{"formula": "ScGe2TaO6", "sg": "Fm-3m", "xc": "GGA-PBE", "volumetric mass density [g/cm^3]": 5.934, "mean distance to the closest neighbouring atom [Å]": 2.158, "length of lattice vector a [Å]": 8.056, "avg. NN distance at the Ge site (12 neighbors) [Å]": 2.849}
{"formula": "HfZr2TiS8", "sg": "Amm2", "xc": "GGA-PBE", "volumetric mass density [g/cm^3]": 3.451, "mean distance to the closest neighbouring atom [Å]": 2.442, "length of lattice vector a [Å]": 3.621, "unit-cell parameter b [Å]": 9.997, "avg. NN distance at the S site (2 neighbors) [Å]": 2.480}